Q: What does DFT (PBEsol) give for a (0001)-oriented surface of Fe<sub>3</sub>Pt in P6<sub>3</sub>/mmc (film thickness 14.9 Å)?
A: The work function is 5.00 eV.

Task: estimate the HISS result for a (110)-oriented surface of Fe<sub>2</sub>Al in I4<sub>1</sub>/amd (film thickness 5.0 Å).
Answer: work function 3.96 eV

Q: What does DFT (r2SCAN) give for a (110)-oriented surface of Sc<sub>5</sub>In<sub>4</sub>Ga in P4/mmm (film thickness 9.0 Å)?
A: The work function is 3.78 eV.

Q: What does DFT (PBEsol) give for the (010) surface of IrPtGe2 in P21/m (5.5 Å film)?
A: The work function is 4.78 eV.

Task: estimate the r2SCAN+D3(BJ)+SOC result for a (010)-oriented surface of HfTa<sub>2</sub>C<sub>2</sub> in Immm (film thickness 6.5 Å).
Answer: work function 3.69 eV

Task: estimate the rev-vdW-DF2 result for a (110)-oriented surface of B2 ScPt (film thickness 13.8 Å).
Answer: work function 3.81 eV

Q: What does hybrid DFT (HSE06) give for a (10-10) thin film of Mg<sub>3</sub>RhCu<sub>2</sub>In<sub>3</sub> (roughly 13 angstroms thick, using the ordered phase's crystallographic axes, outermost indium atoms replaced by mercury)?
A: The work function is 4.04 eV.

Task: estimate the DFT (PBEsol) result for a (100) thin film of FeRh<sub>2</sub>Ge (roughly 8 angstroms thick, using the ordered phase's crystallographic axes, outermost iron atoms replaced by ruthenium).
Answer: work function 4.79 eV